Calculated properties

According to rev-vdW-DF2, the reaction MoCp(CO)2(NO)* → Mo(CO)2(NO)* + (Cp)* on Mo(321) precovered with 1.8 (Cp) per nm² (surface cell area 1.67 nm²) (remark: this method missed its lab check on clean surfaces' barriers; the barrier may be far too high, as the path may not begin at the reactant's lowest pose) has an energy of the transition state relative to the gas-phase reactant of -4.09 eV.
At the optB88-vdW//rev-vdW-DF2 level, N2H4* → 2 NH2* on Cp-precovered Ru(0001) (1.3 Cp/nm²) (surface cell area 1.59 nm²) (remark: the same calculation in rev-vdW-DF2 missed its lab check on clean surfaces' barriers; any barrier to entering the layer is left out) shows an energy of the transition state relative to the gas-phase reactant of -1.13 eV.
According to RPBE//rev-vdW-DF2, the reaction SiH3F* → SiH3* + F* on Rh(111) (remark: it probably has a faster way to split; only an estimate, as no saddle converged; a reactant or product has no intact minimum) has an energy of the transition state relative to the gas-phase reactant of 0.11 eV.
At the RPBE//rev-vdW-DF2 level, the reaction SiH(CH3)3* → Si(CH3)3* + H* on Ir(111) (remark: the path may rise further; it probably has a faster way to split; only an estimate, as no saddle converged) shows an energy of the transition state relative to the gas-phase reactant of 0.45 eV.
At the r²SCAN+rVV10//rev-vdW-DF2 level, the reaction SiH2Br2* → SiHBr2* + H* on Si/Ti-terminated C54-TiSi2(131) (axes a < b < c) (remark: the same calculation in rev-vdW-DF2 missed its lab check; the barrier may be too low, as DFT didn't follow the whole path; it probably has a faster way to split) shows an energy of the transition state relative to the gas-phase reactant of -1.57 eV.
According to optB88-vdW//rev-vdW-DF2, the reaction Al(dmap)Cl2* → AlCl2* + dmap* on Al/Ni-terminated NiAl(110) (dmap: 1-dimethylamino-2-propoxide) (remark: the same calculation in rev-vdW-DF2 missed its lab check; DFT didn't follow the whole path) has an energy of the transition state relative to the gas-phase reactant of -0.59 eV.